Calculated properties

Crystal	System	Method	Remark	Result
SiH2Cl2 on an otherwise clean Al(111) surface	not dissociated, surface concentration 0.91E14 cm-2	r²SCAN+rVV10	this method missed its lab check; partly dissociated, with a bond stretched by over 18%; at best metastable, as a reacted form is lower in r2SCAN+rVV10	ΔE_ads (negative means binding) -0.71 eV
P(NMe2)3 adsorbed on α-cristobalite SiO2(101) with 4.9 single silanols per nm²	not dissociated, surface concentration 0.61E14 cm-2	rev-vdW-DF2//r²SCAN+rVV10	the same calculation in r2SCAN+rVV10 missed its lab check	ΔE_ads (negative means binding) -0.89 eV
RuO4 adsorbed on Ru(0001) precovered with 11.8 H per nm²	1.02 nm² cell	optB88-vdW//rev-vdW-DF2	the same calculation in rev-vdW-DF2 missed its lab check on clean surfaces; it may split as it lands	binding energy to the surface (negative if bound) -3.49 eV
Hf(OiPr)4 adsorbed on bare TiN(100)	not dissociated, surface concentration 0.56E14 cm-2	r²SCAN+rVV10	this method missed its lab check; counts from the monomer, though the vapour can be largely dimers	ΔE_ads (negative means binding) -4.08 eV